Simulation summary

Task: estimate the r²SCAN+rVV10 result for As35Sb25Se16S24 glass (remark: a learned potential made the glass).
Answer: mass density 4.569 g/cm³, modulus of elasticity in tension 21.5 GPa, mean number of nearest neighbours 2.63, average nearest-neighbor bond length 2.521 angstrom and E_form -0.0528 eV atom⁻¹

Q: What does r²SCAN+rVV10 give for (Al2O3)0.88(La2O3)0.12 glass (remark: a learned potential made the glass)?
A: The mass density is 3.650 g/cm³, the modulus of elasticity in tension is 133 GPa, the average cation coordination is 4.83, the average nearest-neighbor bond length is 1.930 angstrom and the E_form is -3.30 eV atom⁻¹.